1. tantalum (Ta) in Im-3m, Nb randomly substituted for Ta, c = 6.0/100 per lattice site: DFT-PBEsol typical Nb–Nb nearest-neighbor distance 3.59 Å, typical nearest-neighbor distance from Nb to Ta 2.82 Å, typical Ta–Ta nearest-neighbor distance 2.83 Å